Simulation summary

With DFT (r2SCAN), we obtain for CsRbO2 [Imm2] a lattice parameter a of 4.235 Å, a lattice parameter b of 6.278 Å, a c lattice constant of 7.307 Å, a density ρ of 4.279 g/cm^3, an average nearest-neighbor distance of 2.188 Å and a minimum atomic pair distance r_min of 1.501 Å.